Computed values

CdMg3S4 (I4/mmm) by r²SCAN+rVV10 → volumetric mass density 3.58 g/cm3, formation energy with respect to competing phases 31 meV/atom, cohesive energy E_c 3.82 eV atom⁻¹